TaRhNi2 (space group P4/mmm)
functional: PET-OMAD-S (machine-learned potential)
elastic stiffness c44: 135.5 GPa
Voigt-Reuss-Hill Poisson ratio ν_VRH: 0.294
polycrystalline longitudinal sound velocity: 5.368 km s⁻¹
vt (polycrystal): 2.899 km s⁻¹
Debye temperature derived from elastic moduli: 412.6 K

ZnInAsSe (space group R3m)
functional: GGA-PBEsol
elastic stiffness c44: 22.76 GPa
Voigt-Reuss-Hill Poisson ratio ν_VRH: 0.303
polycrystalline longitudinal sound velocity: 4.117 km s⁻¹
vt (polycrystal): 2.187 km s⁻¹
Debye temperature derived from elastic moduli: 247.3 K

HfNbAsP (space group P-6m2)
functional: MACE-MPA-0 (machine-learned potential)
elastic stiffness c44: 128.7 GPa
Voigt-Reuss-Hill Poisson ratio ν_VRH: 0.268
polycrystalline longitudinal sound velocity: 5.390 km s⁻¹
vt (polycrystal): 3.037 km s⁻¹
Debye temperature derived from elastic moduli: 384.5 K

CuGa3Bi2Te2 (space group P-4m2)
functional: GGA-PBEsol
elastic stiffness c44: 28.91 GPa
Voigt-Reuss-Hill Poisson ratio ν_VRH: 0.300
polycrystalline longitudinal sound velocity: 3.380 km s⁻¹
vt (polycrystal): 1.807 km s⁻¹
Debye temperature derived from elastic moduli: 195.1 K